DFT results

| Formula | Symmetry | Method | Result |
|---|---|---|---|
| NaCl-type MgTe | - | r2SCAN+rVV10 | bulk modulus B_0 52 GPa |
| monoclinic NiPSb | Cc, No. 9 | r2SCAN | ρ 6.19 g/cc; E_hull (compound itself excluded from the hull) 169 meV per atom; cohesive energy 3.68 eV/atom |